DFT results

Formula; Method; Remark; Forward barrier on the proposed reaction coordinate, measured from the adsorbed reactant [eV]
the reaction MoO((CH3)3CN)* → MoO* + (CH3)3CN* on Mo(110); optB88-vdW//rev-vdW-DF2; "the same calculation in rev-vdW-DF2 missed its lab check; a ligand is bound by another atom than usual; no saddle, and the path may rise further"; 0.36